DFT results

SiH2CH3* on Si-terminated CoSi2(111) | rev-vdW-DF2 | minimum adsorbate–surface Si–Co distance 2.41 Å | nearest-neighbor distance from adsorbate Si to surface Si 2.87 Å | r(C–H) within the adsorbate 1.10 Å | r(C–Si) within the adsorbate 1.90 Å | r(Si–H) within the adsorbate 1.51 Å
SiH3Cl adsorbed on bare Co(0001), coverage 1.19 per nm², reacted: split into SiH2Cl (on Co) and H (on Co), 1 Si-H bond opened | r2SCAN+rVV10 | shortest Si-Co bond length between adsorbate and surface 2.21 Å | shortest H-Co bond length between adsorbate and surface 1.60 Å
Si2 adsorbed on the Co/Si termination of CoSi(100) | rev-vdW-DF2 | minimum adsorbate–surface Si–Co distance 2.37 Å | nearest-neighbor distance from adsorbate Si to surface Si 2.40 Å | internal Si-Si bond length of the adsorbate 2.51 Å